Computed values

LiScS2 [P3m1], in the unit cell of LiAlS2 by GGA-PBEsol → lowest Γ-point phonon frequency excluding acoustic modes (imaginary reported as negative) -51.21 cm⁻¹
SnGeSeTe [Amm2] by SevenNet-l3i5 (machine-learned potential) (remark: without LO-TO splitting) → highest optical phonon frequency at Γ 157 cm⁻¹
delafossite AgCoO2 [R-3m] by optB88-vdW → mean atomic volume 10.8 Å3/atom
Hf4MoN5 [R-3m] by GGA-PBE → mean atomic volume 11.4 Å3/atom
Ba2LaSbO6 [R-3] by r2SCAN meta-GGA → calculated E_g^dir 4.909 eV
Sn2SSe [Pmc21] by rev-vdW-DF2 → heat of formation -0.53 eV atom⁻¹
Mg2CoAg [P4/mmm] by PET-OMat-S (machine-learned potential) → heat of formation -0.02 eV atom⁻¹
SbBPAs [R3m] by r2SCAN meta-GGA → heat of formation 0.23 eV atom⁻¹
Chevrel phase Mo6CaS8, +0.8% strain applied along the [0001] axis by GGA-PBEsol → average transverse strain -0.301 %
Al5As4Sb [R3m] by GGA-PBEsol → heat of formation -0.34 eV atom⁻¹
Ti3Ni2Ga6 [Pmmn] by GGA-PBE → max. atomic spin moment m_s 0.000 Bohr magnetons
BaSi [Cmcm] by r2SCAN meta-GGA → electronic density of states near the Fermi level (within about 0.2 eV) 0.248 states/eV per atom
scheelite-type NaO4I [I41/a] by GGA-PBE → a 5.433 Å, c-axis lattice parameter 12.21 Å, mass density 3.943 g/cc, average nearest-neighbor distance 1.932 Å; vs observed: a = 5.32, c = 11.93 Å (scheelite type), density 4.174 g/cm³ (H0_4, tetragonal)
IrNiSi2 [Pm] by MACE-MPA-0 (machine-learned potential) → lowest Γ-point phonon frequency excluding acoustic modes (imaginary reported as negative) 83.49 cm⁻¹
Zr2CN [R-3m], -1% (0001) biaxial strain by LAK → electronic density of states near the Fermi level (within about 0.2 eV) 0.233 states/eV per atom, average v_F 8.757 10⁵ m/s
WMoO6 [P4/n] by PET-MAD-S 1.6 (machine-learned potential) → mean atomic volume 13.7 Å3/atom
MnFeNi6 [P4/mmm] by GGA-PBEsol → density of states at the Fermi level 0.768 states/eV per atom, spin polarization around the Fermi energy -40.26 %, max. atomic spin moment m_s 3.132 Bohr magnetons
Mn6PtAl2 [P-62m], at 15 GPa by PET-OMat-S (machine-learned potential) → mean atomic volume 11.6 Å3/atom
NbMoS2Se2 [P-6m2], +3% (0001) biaxial strain by PBE+D3(BJ) → strain along the (0001) plane normal -1.119 %
Sc6GaAlN8 [P3m1] by GGA-PBE → calculated energy band gap 0.91 eV
MnPtNi6 [P4/mmm] by PW91 → net magnetization 0.76 μ_B/atom
Hf5NbC3N3 [P3m1] by PW91+SOC → calculated energy band gap 0.00 eV
SnPtS2Se2 [P3m1], ε = +2.4% along [1-100], all other strain components zero by HSE06@PBE → calculated energy band gap 0.91 eV
Mg3ZnO4 [Pm-3m], +2.4% uniaxial strain along [111] by GGA-PBEsol → total energy per atom referenced to zero strain 4.984 meV/atom, σ (uniaxial, tension positive) 7.360 GPa